First-principles data

## gas-phase reaction MoH2Cp2 + Si(OH)2(OSiH3)2 → MoH(OSi(OH)(OSiH3)2)Cp2 + H2, second reactant: a molecular model of a geminal silanol; surface modeled: silica
transition-state theory with Eckart tunneling on PBE0-D3(BJ)//ωB97X-D3(BJ) results
remark: not checked against measurements
common logarithm of the high-pressure limiting rate coefficient in cm³ molecule⁻¹ s⁻¹ at 100 °C: -38.0
common logarithm of the high-pressure limiting rate coefficient in cm³ molecule⁻¹ s⁻¹ at 200 °C: -33.4
common logarithm of the high-pressure limiting rate coefficient in cm³ molecule⁻¹ s⁻¹ at 300 °C: -30.4
common logarithm of the high-pressure limiting rate coefficient in cm³ molecule⁻¹ s⁻¹ at 400 °C: -28.2

## the gas-phase reaction MoOF4 + cyclo[NHSiH2NHSiH2] → MoO(NHSiH2NHSiH2F)F3, second reactant: a molecular model of a silazane ring of two Si; surface modeled: silicon nitride
transition-state theory with Eckart tunneling on ωB97M-V//ωB97X-D3(BJ) results
remark: not checked against measurements; a structure keeps a stray imaginary mode; overstated, as the saddle lies below the reactants
common logarithm of the high-pressure limiting rate coefficient in cm³ molecule⁻¹ s⁻¹ at 100 °C: -10.1
common logarithm of the high-pressure limiting rate coefficient in cm³ molecule⁻¹ s⁻¹ at 200 °C: -11.0
common logarithm of the high-pressure limiting rate coefficient in cm³ molecule⁻¹ s⁻¹ at 300 °C: -11.7
common logarithm of the high-pressure limiting rate coefficient in cm³ molecule⁻¹ s⁻¹ at 400 °C: -12.1

## homogeneous gas-phase silylation step SiCl4 + Si2H6 → SiH3SiCl3 + SiH3Cl
transition-state theory with Eckart tunneling on PBE0-D3(BJ)//ωB97X-D3(BJ) results
remark: not checked against measurements
common logarithm of the high-pressure limiting rate coefficient in cm³ molecule⁻¹ s⁻¹ at 100 °C: -48.2
common logarithm of the high-pressure limiting rate coefficient in cm³ molecule⁻¹ s⁻¹ at 200 °C: -40.9
common logarithm of the high-pressure limiting rate coefficient in cm³ molecule⁻¹ s⁻¹ at 300 °C: -36.2
common logarithm of the high-pressure limiting rate coefficient in cm³ molecule⁻¹ s⁻¹ at 400 °C: -32.9

## the gas-phase protolysis AlH(CH3)2 + CH3OH → AlH(CH3O)(CH3) + CH4
transition-state theory with Eckart tunneling on PW6B95-D3(BJ)//ωB97X-D3(BJ) results
remark: the same calculation in ωB97M-V missed its lab check on rates; overstated, as the saddle lies below the reactants
common logarithm of the high-pressure limiting rate coefficient in cm³ molecule⁻¹ s⁻¹ at 100 °C: -12.2
common logarithm of the high-pressure limiting rate coefficient in cm³ molecule⁻¹ s⁻¹ at 200 °C: -12.6
common logarithm of the high-pressure limiting rate coefficient in cm³ molecule⁻¹ s⁻¹ at 300 °C: -12.8
common logarithm of the high-pressure limiting rate coefficient in cm³ molecule⁻¹ s⁻¹ at 400 °C: -13.0